Computed values

A C atom (bonded to O and Co, and to Ni of the surface; one of 2 alike) of intact adsorbed CoCp(CO)2 on bare NiAl (110) substrate (adsorbate coverage of 1.08 per nm²) was studied in PBEsol ΔSCF on r2SCAN+rVV10 geometries (remark: not checked against measurements), where its C 1s core-level shift relative to C bonded to O and Co in gas-phase CoCp(CO)2, after adding the work function of the adsorbate-free surface equals -2.21 eV.